α-cristobalite SiO2(101) with 4.9 single silanols per nm², Cl atom (in Cl3H2MoN; bonded to Mo; one of 2 alike) of the adsorbed product of the step O-MoCl4* + NH3 → O-MoCl3(NH2)* + HCl (earlier: MoCl5 binds at O-H and loses Cl as HCl), coverage 0.61 per nm² | HSE06 ΔSCF on r²SCAN+rVV10 geometries (remark: its lab check passed, but had no case like this; the product may have lower forms) | core-level Cl 2p3/2 binding energy (from the vacuum level of the adsorbate-free surface, calibrated to one measured line): 205.17 eV
clean Ir(111) surface, Cl atom (bonded to Si) of intact adsorbed SiCl4, surface coverage 0.98 nm⁻² | PBEsol ΔSCF on r²SCAN+rVV10 geometries (remark: its lab check passed, but had no case like this; at best metastable, as a reacted form is lower; a charge-transfer final state, so the main line may lie higher) | core-level Cl 2p3/2 binding energy (from the Fermi level, calibrated to one measured line): 198.77 eV
bare amorphous InGaZnO4, Cl atom (bonded to Ti, and to In of the surface) of intact adsorbed TiCl4, coverage 0.86 per nm² | HSE06 ΔSCF on r²SCAN+rVV10 geometries (remark: its lab check passed, but had no case like this; one small patch, and a learned potential made the glass) | core-level Cl 2p3/2 binding energy (from the vacuum level of the adsorbate-free surface, calibrated to one measured line): 204.81 eV
monoclinic HfO₂(1̄11) hydroxylated to 2.3 bridged and 2.3 terminal OH groups/nm², Cl atom (in Cl4Ta; bonded to Ta, and to Hf of the surface; Cl-Ta 2.44 Å, Cl-surface Hf 2.81 Å) of the adsorbed product of the step O-H* + TaCl5 → O-TaCl4* + HCl, surface coverage 0.76 nm⁻² | r²SCAN ΔSCF on r²SCAN+rVV10 geometries (remark: its lab check passed, but had no case like this; the product may have lower forms) | core-level Cl 2p3/2 binding energy (from the vacuum level of the adsorbate-free surface, calibrated to one measured line): 203.72 eV
Ru(0001), with a quarter layer of O in hcp hollows (2×2), Cl atom (bonded to Si, and to Ru of the surface) of intact adsorbed SiMe2Cl2, coverage 0.99 per nm² | PBEsol ΔSCF on r²SCAN+rVV10 geometries (remark: its lab check passed, but had no case like this; at best metastable, as a reacted form is lower) | core-level Cl 2p3/2 binding energy (from the Fermi level, calibrated to one measured line): 199.62 eV
0.5 ML O(3-fold hollow)/Mo(110)-(2×1), Cl atom (bonded to Al, and to Mo of the surface; one of 2 alike) of intact adsorbed AlCl3, surface coverage 0.89 nm⁻² | RPBE ΔSCF on r²SCAN+rVV10 geometries (remark: its lab check passed, but had no case like this; at best metastable, as a reacted form is lower) | core-level Cl 2p3/2 binding energy (from the Fermi level, calibrated to one measured line): 199.20 eV
hydroxylated α-Al2O3(0001), with 15.3 bridging OH per nm², Cl atom (in Cl2HHfO; bonded to Hf; accepting an H bond from O; Cl-Hf 2.43 Å) of the adsorbed product of the step O-HfCl3* + H2O → O-HfCl2(OH)* + HCl (earlier: HfCl4 binds at O-H and loses Cl as HCl), coverage 0.73 per nm² | r²SCAN ΔSCF on r²SCAN+rVV10 geometries (remark: its lab check passed, but had no case like this; the product may have lower forms) | core-level Cl 2p3/2 binding energy (from the vacuum level of the adsorbate-free surface, calibrated to one measured line): 203.04 eV
bare AlN(10-10), Cl atom (bonded to 2 Al of the surface) of reacted AlCl3 (split into AlCl2 (on Al and N) and Cl (on Al)), coverage 1.08 per nm² | PBEsol ΔSCF on r²SCAN+rVV10 geometries (remark: its lab check passed, but had no case like this; other products may be lower) | core-level Cl 2p3/2 binding energy (from the vacuum level of the adsorbate-free surface, calibrated to one measured line): 203.76 eV
pristine (0001) facet of β-phase Si₃N₄, Cl atom (bonded to Si, and to Si of the surface; Cl-Si 2.28 Å, Cl-surface Si 2.28 Å) of intact adsorbed SiCl4, surface coverage 0.67 nm⁻² | HSE06 ΔSCF on r²SCAN+rVV10 geometries (remark: its lab check passed, but had no case like this; the surface is metastable, as it has a lower form; at best metastable, as a reacted form is lower) | core-level Cl 2p3/2 binding energy (from the vacuum level of the adsorbate-free surface, calibrated to one measured line): 206.13 eV
pristine RuAl (110) facet, Cl atom (bonded to Si, and to Ru of the surface; one of 2 alike) of intact adsorbed SiHCl3, surface coverage 1.00 nm⁻² | r²SCAN ΔSCF on r²SCAN+rVV10 geometries (remark: its lab check passed, but had no case like this; at best metastable, as a reacted form is lower) | core-level Cl 2p3/2 binding energy (from the Fermi level, calibrated to one measured line): 200.66 eV
adsorbate-free CoSi₂(111) cut to expose an intact Si-Co-Si sandwich layer, Cl atom (in CH3AlCl; bonded to Al, and to Si of the surface) of reacted AlMe2Cl (split into CH3AlCl (on Co and Si) and CH3 (on Si)), surface coverage 0.91 nm⁻² | PBEsol ΔSCF on r²SCAN+rVV10 geometries (remark: its lab check passed, but had no case like this; other products may be lower) | core-level Cl 2p3/2 binding energy (from the Fermi level, calibrated to one measured line): 199.12 eV